PBEsol run on Hf2ScN3 in Immm finished: calculated VBM–CBM gap = 0.00 eV